* Co(0001) (clean surface), surface Co atom (bonded to 9 Co, and to N of the adsorbate; 0.2 Å above the adsorbate-free surface's top heavy atom; one of 2 alike) beside intact adsorbed N2O, areal coverage of 1.19 per square nanometer: PBEsol ΔSCF on r2SCAN+rVV10 geometries (remark: its calibration, in a metal, may not carry over; at best metastable, as a reacted form is lower; about the mean of a spin-split line) Co 2p3/2 BE (vs. EF, one-point calibration to experiment) 778.23 eV
* orthorhombic (Pca2_1) Hf0.5Zr0.5O2(001) ferroelectric capacitor with Mo(110) electrodes at zero bias, 8-cation-layer monodomain film, cation-ordered, sharp interfaces, bcc Mo electrodes strained to the film lattice, 1/2 excess O per terminal cation at the top interface, P referenced to cubic fluorite and directed away from the top electrode: PBEsol on r2SCAN+rVV10 geometries (remark: not checked against measurements) electric field across the film thickness (negative when opposing the polarisation) 0.7 MV/cm
* H at a subsurface interstitial site of Mo(100), 12 H* per cell, areal density 15.1 nm⁻², weakest-binding one moved to its minimum-energy site in the first 2.15 Å under the surface, other H* staying adsorbed: rev-vdW-DF2 (remark: this method missed its lab check on pure metals) relative energy vs. surface H 1.00 eV
* amorphous Si3N4 with 4.3 F and 4.3 NH per nm², etch step (*N)2SiF2 + Cl(g) → (*N)SiClF2 + *N• (Cl• breaking the Si-N back bond, from the Si side; once the site has reacted with 1 HF), at a site where one Si atom starts bonded to F at 1.58, F at 1.58, N at 1.73, N at 1.74 Å, 1.16 nm² cell: RPBE//r2SCAN+rVV10 (remark: r2SCAN+rVV10 missed its lab check on barriers; a barrierless path may exist; a higher saddle may lie on the way; a lower path may exist; any barrier to the etchant's arrival is left out; its edge-sharing tetrahedra may be unusually reactive; one patch of a glass that a learned potential made; one site of one small amorphous model; semilocal DFT tends to lower or remove radicals' barriers; the saddle covers only a later part of the step; the surface is metastable, as it has a lower form; without the halogen atom's spin-orbit coupling) ETS − E_separated reactants 0.28 eV
* anatase TiO2(001), initially without adsorbates, modified by swapping 3.1 O per square nanometre for 2 F apiece, removal of one surface atom as TiF4(g), 1.28 nm² slab cell: RPBE//r2SCAN+rVV10 (remark: not checked against measurements; an upper bound; the starting surface has a lower form) ΔE_rem (minimum over sites found, any ligands supplied by the surface) 2.72 eV
* monoclinic HfO2 [P21/c], N on O's site next to interstitial Li, charge 0, on the O site with 4 Hf at 2.14 to 2.25 Å: DFT (r2SCAN) Bader charge on a single Hf atom at 3.2 Å from the defect centre 2.61 e, Bader charge on a single O atom at 3.3 Å from the defect centre -1.35 e, Bader charge on a single Hf atom at 3.5 Å from the defect centre 2.62 e, Bader charge on a single O atom at 3.5 Å from the defect centre, the lower of 2 distinct values there -1.35 e, Bader charge of one O atom 3.5 Å from the defect center (higher value of the 2 types at that distance) -1.29 e, mean QTAIM charge q(O) of 2 atoms 5.3 Å from the centre of the defect -1.35 e
* wurtzite aluminium nitride, substitutional Ti impurity at the Al site next to a H interstitial, charge +1, spin 1/2, about Cs symmetry, nucleus: Ti with 4 N at 1.94 to 2.14 Å, part of the defect and with the most spin: r2SCAN on HSE06 geometries (remark: not checked against measurements; this charge is never the stable one) ⁴⁷Ti quadrupolar coupling constant -28.1 MHz
* 4H-carborundum, substitutional S impurity at the C site next to a N interstitial, 4H polytype, charge 0, spin 1/2, on the hexagonal site of C, about C1 symmetry, nucleus: N with 1 S at 1.59 Å and 2 Si at 1.71 to 1.73 Å, part of the defect, 3.07 Å from the atom with the most spin: r2SCAN on HSE06 geometries (remark: this charge is never the stable one; the sign means little, as η is near 1) quadrupolar coupling constant CQ for nitrogen-14 3.42 MHz
* non-crystalline SiO2 with free OH at an areal density of 1.4 nm⁻², etch step (*O)3Si(OH) + HF(g) + NH3(g) → (*O)2SiF(OH) + *OH + NH3(g) (HF breaking the Si-O back bond, with NH3 as the proton's relay), reaction site: Si, initial bonds to O: 1.62, 1.64, 1.64 and 1.66 Å, bond broken: 1.66 Å, cell area: 1.45 nm²: r2SCAN+rVV10 (remark: not checked against measurements; one patch of a glass that a learned potential made; one site of one small amorphous model; the surface is metastable, as it has a lower form) combined adsorption energy E_ads of both molecules in the pre-reaction complex (negative if favourable) -2.17 eV, reaction energy from separated reactants to separated products -2.25 eV, ΔE_rxn (separated reactants → separated products, best site found) -2.32 eV, relative energy of the adsorbed product state (separated reactants = 0) -3.03 eV, desorption energy E_des of the volatile product 0.79 eV
* wurtzite gallium mononitride [P63mc], W interstitial, charge 0, atom: N with 1 W at 1.81 Å and 2 Ga at 1.86 to 1.98 Å, 1.8 Å from the defect: DFT (r2SCAN) (remark: metastable, as the same atoms form a lower defect) ground-state Bader charge of N -1.44 e, Δq_Bader(N) relative to the pristine bulk 0.17 e
* bare TiN(100) surface, ordered monolayer of the phosphonic acid C7H9O3P (R-PO(OH)2 → RPO3H* + ½ H2, R = benzyl): r2SCAN+rVV10 on rev-vdW-DF2 geometries (remark: not checked against measurements; a small difference, which magnifies errors) differential reaction energy per molecule from 3.20 to 3.74 molecules/nm² (negative = favorable) -4.5 eV, differential reaction energy per molecule from 3.74 to 4.48 molecules/nm² (negative = favorable) -3.3 eV
* hexagonal niobium disilicide (NbSi2) [P6222], Cu diffusion via vacancies, replacing niobium, with a niobium-site vacancy as its partner: PBEsol on r2SCAN geometries (remark: not checked against measurements; an upper bound; activation energies built on it missed their lab check) barrier to long-range 3D migration 4.51 eV, peak energy of the highest impurity–vacancy exchange step, measured from the most strongly bound impurity–vacancy pair 4.32 eV